Calculated properties

FeTi2TaO8 (space group Cmmm) was studied in r2SCAN+U, where its lowest zone-centre optical mode frequency equals 88 cm^-1.

Within PBEsol, Ti3N5 (space group P4/mmm) is found to have a lowest zone-centre optical mode frequency of 155 cm^-1, a highest Γ-point phonon frequency without LO–TO splitting of 2064 cm^-1 and an rms vibrational wavenumber of 564 cm^-1.

ScNb3O6 (space group R-3) was studied in r2SCAN, where its lowest zone-centre optical mode frequency equals 129 cm^-1.

Ba2SnSbO6 (space group Fm-3m) was studied in r2SCAN+rVV10, where its lowest zone-centre optical mode frequency equals 74 cm^-1 and its highest Γ-point phonon frequency without LO–TO splitting equals 504 cm^-1.